First-principles data

crystal	space group	system	theory	remark	integrated p spin density inside the atomic PAW sphere [electrons]
monoclinic hafnium dioxide	-	Li_i-Ti_Hf associate, charge 0, spin 1/2, about C1 symmetry, nucleus: Li with 5 O at 1.86 to 2.10 Å, 1 Ti at 2.31 Å and 1 Hf at 2.66 Å, part of the defect, 2.31 Å from the atom with the most spin	HSE06	-	0.003
MgO	Fm-3m	Al on Mg's site next to Sc on Mg's site, charge +1, spin 1/2, about C2v symmetry, nucleus: O with 1 Al at 1.96 Å and 5 Mg at 2.10 to 2.23 Å, 4.62 Å from the atom with the most spin, mean of 2 alike	HSE06	-	0.001
AlN (aluminum nitride)	-	Y_Al-Hf_Al associate, charge -1, spin 1, about Cs symmetry, nucleus: N with 3 Al at 1.86 to 1.88 Å, 1 Hf at 2.12 Å and 1 Y at 2.97 Å, 2.12 Å from the atom with the most spin	HSE06	-	0.024
θ-aluminium oxide	C2/m, monoclinic	Si_Al-Hf_Al associate, charge +1, spin 1/2, on the Al site with 4 O at a mean 1.77 Å and the Al site with 6 O at a mean 1.93 Å, about Cs symmetry, nucleus: O with 3 Al at 1.78 to 1.84 Å, 3.14 Å from the atom with the most spin	HSE06	this charge is never the stable one	0.042
monoclinic zirconium oxide	P21/c, monoclinic	Sn_Zr center, charge -1, spin 1/2, about C1 symmetry, nucleus: O with 3 Zr at 2.11 to 2.23 Å and 1 Sn at 2.37 Å, 2.37 Å from the atom with the most spin	HSE06	this charge is never the stable one	0.024
anatase (titania)	-	Cr_Ti center, charge -1, spin 3/2, about D2d symmetry, nucleus: O with 2 Ti at 1.90 to 1.91 Å and 1 Cr at 1.98 Å, 1.98 Å from the atom with the most spin, mean of 2 alike	HSE06	-	-0.001
β-gallia	C2/m, monoclinic	Li_Ga-Fe_Ga associate, charge -1, spin 2, on the Ga site with 4 O at a mean 1.84 Å and the Ga site with 6 O at a mean 2.00 Å, about C1 symmetry, nucleus: O with 1 Fe at 1.70 Å, 1 Ga at 2.03 Å and 1 Li at 2.09 Å, 1.7 Å from the atom with the most spin	HSE06	-	0.061
ordered Hf0.5Zr0.5O2	Pc, monoclinic	N_O-Ga_Hf associate, polar orthorhombic phase, Hf and Zr in alternate (001) planes, charge +1, spin 1/2, on the O site with 2 Hf and 1 Zr at a mean 2.11 Å, about C1 symmetry, nucleus: N with 1 O at 1.38 Å, 1 Ga at 1.92 Å and 1 Zr at 2.40 Å, part of the defect and with the most spin	HSE06	-	0.540
hexagonal germanium oxide	-	Al_Ge center, charge 0, spin 1/2, about C1 symmetry, nucleus: O with 1 Al at 1.72 Å and 1 Ge at 1.72 Å, 2.68 Å from the atom with the most spin	HSE06	HSE06, which gave the structure, may spread the hole too far	0.108
GaN (gallium(III) nitride)	-	V_N-Mn_Ga associate, charge +1, spin 2, about Cs symmetry, nucleus: N with 1 Mn at 1.93 Å and 3 Ga at 1.98 Å, 1.93 Å from the atom with the most spin	HSE06	-	-0.082
C-type yttrium(III) oxide	-	V_O-Al_Y associate, charge +1, spin 1/2, on the Y site with 6 O at a mean 2.28 Å, about C1 symmetry, nucleus: O with 4 Y at 2.20 to 2.36 Å, 6.09 Å from the atom with the most spin	HSE06	-	0.006
HfSiO4 (hafnium orthosilicate)	I41/amd, tetragonal	H_i-B_Si associate, charge -1, spin 1/2, about C1 symmetry, nucleus: O with 1 Si at 1.65 Å and 2 Hf at 2.08 to 2.26 Å, 2.81 Å from the atom with the most spin	HSE06	this charge is never the stable one	0.031
alpha-quartz silicon dioxide	-	K_i-Mg_Si associate, charge 0, spin 1/2, about C1 symmetry, nucleus: O with 1 Si at 1.63 Å and 1 Mg at 1.88 Å, with the most spin	HSE06	HSE06, which gave the structure, may spread the hole too far	0.494